Calculations on orthorhombic WMo [No. 65] (+1.6% [001] uniaxial strain, lateral dimensions fixed) with PBE yield a frequency of the lowest Γ-point optical mode (negative values denote imaginary frequencies) of 130.4 cm⁻¹. With PET-MAD-S 1.6 (machine-learned potential), we obtain for Cd3SeTe2 [P3m1] (at 1.5 GPa) a frequency of the lowest Γ-point optical mode (negative values denote imaginary frequencies) of 24.84 cm⁻¹.